First-principles data

clean Pt(111) surface, surface Pt atom (bonded to 9 Pt, and to B of the adsorbate; 0.1 Å above the adsorbate-free surface's top heavy atom; one of 2 alike) beside the adsorbed product of the step BCl3 → BCl2* + Cl*, adsorption density 0.94 nm⁻² by r2SCAN+rVV10 (remark: the program warned about the relaxation's electronic state; the product may have lower forms) -> shortest Pt–Pt bond 2.70 angstrom, length of the longest platinum–platinum bond 2.89 angstrom, Pt–B(ads) bond length 2.10 angstrom